DFT results

Calculations on LaCeOs$_2$As$_2$O$_2$ (P4mm) with DFT (r2SCAN) yield a net magnetization of 0.0 μB/atom. With DFT (r2SCAN), we obtain for U2Ni12P7 (P-6) a heat of formation of -0.7 eV per atom. Calculations on Pt$_2$Au$_2$Zn$_3$ (C2/m) with DFT (r2SCAN) yield a Fermi-level density of states g(E$_F$) in the presence of SOC of 0.26 per eV per atom. With DFT (r2SCAN), we obtain for La2YPt9 (R-3m) a platinum 5d occupation number per atom of 8.9 and an occupied Pt 5d band center relative to the Fermi level of -3.43 eV.